Computed values

formula; space group; system; lab value; functional; remark; result
Al on Mo's site beside a vacancy of S in free-standing monolayer 2H-MoS2; -; -; -; r²SCAN+rVV10+SOC; such values missed their lab check; "(+/0) CTL above the VBM -0.01 eV; (+/0) CTL below the CBM 1.74 eV; (+1/0) transition level referenced to vacuum -6.14 eV; (0/-) CTL above the VBM 0.93 eV; (0/-) CTL below the CBM 0.80 eV; (0/-1) transition level referenced to vacuum -5.20 eV"
alpha-tellurium(IV) oxide; P4_12_12, No. 92; Mn at the Te position; -; DD-RSH-CAM; "less sure for a partly filled d or f shell; a charge may not be stable; the host's gap may be too wide; this method missed its lab check"; "(0/-) CTL above the VBM 0.57 eV; (0/-) CTL below the CBM 4.40 eV"
dysprosium(III) oxide (Dy2O3); Ia-3, No. 206; Rh at the Dy position, on the 8a site with 6 O neighbours at a mean 2.28 Å; -; r²SCAN with HSE06 band edges; "less sure for a partly filled d or f shell; a charge may not be stable; an unsure finite-size correction; the host's gap may be too narrow"; "(3-/4-) CTL above the VBM 5.23 eV; (3-/4-) CTL below the CBM 0.22 eV"
zinc-blende GaAs; F-43m; interstitial Ru, net spin 0 μB at charge +2 and 1 μB at charge +1; -; r²SCAN; this method missed its lab check; "(2+/+) CTL above the VBM 0.11 eV; (2+/+) CTL below the CBM 0.85 eV"
monoclinic hafnium dioxide; P2_1/c, No. 14; Mg at the Hf position complexed with S at the O position, in its lowest form at each charge; -; r²SCAN; "its two charges lie on unlike sites or axes; not checked against measurements"; "(0/2-) CTL above the VBM 1.77 eV; shift per unit pressure of the (0/-2) defect level measured from the valence band edge, ET − EV -5 meV/GPa; d(EC − ET)/dp, 0/-2 level 10 meV/GPa"
tetragonal barium titanium oxide; P4mm, No. 99; Ca at the Ti position; -; HSE; "the perfect host is probably unstable at 0 K; the host's gap is unsure; set by a bond between the host's own atoms, which hardly bind the guest"; "(0/2-) CTL above the VBM 0.50 eV; (0/2-) CTL below the CBM 2.85 eV"
zinc-blende indium(III) phosphide; -; S at the P position complexed with a H interstitial defect, in its lowest form at each charge; -; HSE; the pair may not be bound; "(2+/0) CTL above the VBM 0.83 eV; shift per unit pressure of the (+2/0) defect level measured from the valence band edge, ET − EV -38 meV/GPa; d(EC − ET)/dp, +2/0 level 127 meV/GPa"
alpha-Al2O3; R-3c; Mn on Al's site, net spin 3 μB at charge +1 and 4 μB at charge 0; -; DD-r²SCAN; -; "(+/0) CTL above the VBM 3.22 eV; (+/0) CTL below the CBM 6.93 eV"
Si2CN4; Aea2; Sc on C's site; -; G0W0@r²SCAN + r²SCAN relaxation energies; "less sure for a partly filled d or f shell; an unsure finite-size correction; the host's gap may be too narrow; not converged with the cell's size; not checked against measurements"; (3+/2+) CTL above the VBM 1.84 eV
diamond cubic elemental silicon; Fd-3m, No. 227; substitutional Sb impurity complexed with a substitutional Sb impurity, net spin 0 μB at charge +2 and 1 μB at charge +1; -; HISS; "the pair isn't bound at some charges; depends on the cell's size; this method missed its lab check"; "(2+/+) CTL above the VBM 1.17 eV; (2+/+) CTL below the CBM 0.25 eV"
C; Fd-3m; Cd on C's site, net spin 1 μB at charge -1 and 0 μB at charge -2; -; HSE; -; "(-/2-) CTL above the VBM 3.48 eV; (-/2-) CTL below the CBM 1.81 eV"
zircon (ZrSiO4); -; Ru at the Si position; -; DD-RSH-CAM; "less sure for a partly filled d or f shell; the carriers may be the host's own; a charge may not be stable"; "(3+/2+) CTL above the VBM 0.86 eV; (3+/2+) CTL below the CBM 7.14 eV; (3-/4-) CTL above the VBM 7.66 eV; (3-/4-) CTL below the CBM 0.34 eV"
monoclinic zirconium oxide; P2_1/c, No. 14; Cl at the O position complexed with Y at the Zr position, in its lowest form at each charge; -; r²SCAN; not checked against measurements; "(0/-) CTL above the VBM 4.14 eV; shift per unit pressure of the (0/-1) defect level measured from the valence band edge, ET − EV 19 meV/GPa; d(EC − ET)/dp, 0/-1 level -19 meV/GPa"
zinc-blende gallium(III) phosphide; -; Cd at the Ga position complexed with a P monovacancy, in its lowest form at each charge; -; r²SCAN; "the spin is unsure; not checked against measurements"; "(-/2-) CTL above the VBM 1.41 eV; shift per unit pressure of the (-1/-2) defect level measured from the valence band edge, ET − EV -8 meV/GPa; d(EC − ET)/dp, -1/-2 level -11 meV/GPa"
Rh interstitial in a-Al2SiO5; -; mean over cells' lowest sites; -; DD-PBE0 on r²SCAN geometries; "not checked against measurements; a learned potential made the glass"; "(3+/2+) CTL above the VBM 1.85 eV; (2+/+) CTL above the VBM 3.39 eV; (+/0) CTL above the VBM 4.88 eV; (0/-) CTL above the VBM 5.43 eV"
cubic indium sesquioxide; -; Ag at the In position, on the In site with 6 O neighbours at a mean 2.18 Å, net spin 0 μB at charge +2 and 1 μB at charge +1; -; DD-r²SCAN; the host itself traps this carrier about as well; "(2+/+) CTL above the VBM 0.82 eV; (2+/+) CTL below the CBM 2.70 eV"
β-gallia; C2/m, No. 12; Zr at the Ga position complexed with a Ga monovacancy, on the Ga site with 4 O neighbours at a mean 1.84 Å and the Ga site with 4 O neighbours at a mean 1.84 Å, net spin 1 μB at charge +1 and 2 μB at charge 0, in a metastable form at charge +1; -; HISS; "it has rearranged away from the named sites; one charge is never the lowest (negative U); may be a broken-symmetry spin state; its two charges lie on unlike sites; this method missed its lab check"; "(+/0) CTL above the VBM 0.83 eV; (+/0) CTL below the CBM 4.56 eV"
cubic cadmium(II) telluride; -; As at the Te position; CdTe (F-43m): defect level above the valence band = 92 meV (for As, acceptor, Te site, photoluminescence), defect level above the valence band = 90 meV (polycrystal, for As, acceptor, low-temperature photoluminescence); HSE; "spin-orbit coupling matters here, and is left out; not converged with the cell's size; not checked against measurements"; "(0/-) CTL above the VBM 0.26 eV; (0/-) CTL below the CBM 1.32 eV"
Aurivillius-phase SrBi2Ta2O9; Cmc21; N on O's site, on the 8b site with 1 Ta neighbours at a mean 1.89 Å; -; r²SCAN with HSE06 band edges; "the host's gap is unsure; this method missed its lab check"; "(3+/-) CTL above the VBM 1.89 eV; (3+/-) CTL below the CBM 1.88 eV"
Si2N2O; Cmc21; Co on Si's site, net spin 4 μB at charge -1 and 3 μB at charge -2; -; HSE; -; "(-/2-) CTL above the VBM 3.52 eV; (-/2-) CTL below the CBM 3.08 eV"
Al8SbAs7; F-43m, No. 216; Au at the Al position, an ordered alloy, on the 16e site with 3 As + 1 Sb neighbours at a mean 2.49 Å; -; G0W0@r²SCAN + r²SCAN relaxation energies; "spin-orbit coupling matters here, and is left out; less sure for a partly filled d or f shell; a charge may not be stable; not converged with the cell's size; not checked against measurements"; (-/2-) CTL above the VBM 1.63 eV
hexagonal gallium(III) nitride; -; As at the N position complexed with a N monovacancy, net spin 0 μB at charge +1 and 1 μB at charge 0, in a metastable form at charge +1; -; HISS; this method missed its lab check; "(+/0) CTL above the VBM 3.11 eV; (+/0) CTL below the CBM 0.95 eV"
4H-carborundum; P6_3mc, No. 186; C on the Si site complexed with a Si monovacancy, on the hexagonal site of Si and the quasi-cubic site of Si, net spin 2 μB at charge 0 and 3 μB at charge -1, in a metastable form at charge 0; -; HSE; "may be a broken-symmetry spin state; the spin is unsure"; "(0/-) CTL above the VBM 1.31 eV; (0/-) CTL below the CBM 1.83 eV"
orthorhombic antimony(III) selenide; Pnma, No. 62; W interstitial defect; -; HSE; "a lower state may be missing; the guest may have taken a host atom's site; spin-orbit coupling matters here, and is left out; less sure for a partly filled d or f shell; this method missed its lab check"; "(3+/2+) CTL above the VBM 0.86 eV; (3+/2+) CTL below the CBM 0.59 eV; (2+/-) CTL above the VBM 1.02 eV; (2+/-) CTL below the CBM 0.43 eV"